Simulation summary

According to DFT-r2SCAN, rhombohedral Ti3TaCo8 in R3m, #160 has a theoretical density of 8.80 g/cc, a formation energy ΔE_cp relative to the most competing phases of 57 meV atom⁻¹, a cohesive energy E_c of 5.17 eV/atom and a total density of states (TDOS) at E_F of 0.88 per eV per atom.
According to DFT-r2SCAN, orthorhombic BaNiAl4 in Cmcm, #63 has a formation energy per atom of -0.3 eV/atom.
According to perturbation theory (r2SCAN), monoclinic Mg2CdZn2Se5 in C2, #5 (temperature: 900, bands: hse06, carriers: electrons, doping: 19) has a clamped-ion permittivity ε_∞ used for AMSET transport calculations of 5.4.
At the DFT-HSE06 level, orthorhombic SnVO4 in Cmmm, #65 (temperature: 300) (remark: without scattering by spins) shows a highest principal lattice thermal conductivity at 300 K from the Peierls–Boltzmann equation with the HSE06 hybrid functional of 23.89 W m-1 K-1, an isotropic average of κ_l at 300 K in the absence of isotopic disorder (HSE06 Boltzmann transport calculation) of 18.92 W m-1 K-1, a lattice thermal conductivity κ_a at 300 K (Boltzmann transport, HSE06 hybrid functional) of 18.72 W m-1 K-1, a lattice thermal conductivity along the b axis at 300 K from the Boltzmann transport equation with HSE06 of 13.33 W m-1 K-1 and a lattice thermal conductivity along the c axis at 300 K (BTE, HSE06) of 23.89 W m-1 K-1.
According to DFT-r2SCAN, tetragonal TaMnPd6(113) in P4/mmm, #123 has a work function of 4.7 eV.
According to DFT-r2SCAN, cubic Ti6Al2C in Fm-3m, #225 has a spectral width of the hyperbolic region of 0.00 eV, a C* of 7, a perceptual lightness L* of 75.6, a red–green coordinate a* of 1, a yellowness (b*) of -7 and a minimum ħω_p over polarizations of 1.95 eV.
According to DFT-HSE06, orthorhombic MgCd2Se3 in Imm2, #44 has a computed energy band gap of 2.1 eV.
According to PBEsol, quasi-harmonic to first order, monoclinic Ni2Mn3O8 in C2/m, #12 has a mean linear thermal expansivity at 300 K calculated with the PBEsol functional of 7.3 ×10⁻⁶ K⁻¹, an average α_L (PBEsol, 300–1000 K) of 9.1 ×10⁻⁶ K⁻¹, an average Grüneisen parameter at 300 K (PBEsol) of 1.00 and an α_V B_T (300 K, PBEsol) of 3.17 MPa/K.
At the r2SCAN with independent particles and HSE06's gap, where absorption reaches 1 per μm level, tetragonal Ag2CdSiTe4 in I-4, #82 shows a photon energy at α = 1 × 10⁴ cm⁻¹ of 1.71 eV.
According to r2SCAN+rVV10, the (100) surface of PrRhIn4 in Cmcm has a work function of 4.2 eV.
At the r2SCAN+U with independent particles and r2SCAN+U's gap level, Cu4Mg2V6O21 in P1 shows a polarization-dependent absorption edge shift of 0.08 eV, an ε_∞ (IPA) of 4.72, an optical absorption coefficient α at 589 nm of 0.02 per μm and a theoretical maximum solar cell efficiency for a film 50 nm thick of 5.4 %.
According to r2SCAN+rVV10, ZrGeO3 in R-3 has a LTC in the direction of easiest heat flow at 300 K from the phonon Boltzmann equation at the r2SCAN level of 8.48 W m-1 K-1.
According to Meep, on r2SCAN, orthorhombic YSc4Se6 in Cmcm, #63 has a dense L/S contrast of the mask of 96.6 % and a mask-induced best-focus difference between two pitches of 6.1 nm.
At the Boltzmann equation in r2SCAN+rVV10 level, dehydroxylated pyrophyllite (Al2Si4O11) shows a fractional contribution of intermode tunnelling to κ_ph at T = 300 K from the phonon Boltzmann equation in r2SCAN of 7.58 %, a max/min LTC anisotropy at 300 K (DFT-r2SCAN + BTE) of 7.75, a 300 K lattice thermal conductivity (LTC) in the lowest-κ direction from r2SCAN Boltzmann transport calculations of 1.56 W m-1 K-1, an average phonon linewidth-to-frequency ratio at 300 K from the Boltzmann transport equation with r2SCAN of 2.48 % and an average lattice thermal conductivity at 300 K (r2SCAN+rVV10) of 7.72 W m-1 K-1.
According to DFT-HSE06, LuBiTe3 in R3m has a computed E_g^dir of 1.32 eV.
At the DFT-r2SCAN level, tetragonal BaMoO4 shows a formation energy per atom of -2.8 eV/atom. When it is measured, the formation enthalpy is -1538 kJ/mol (tetragonal).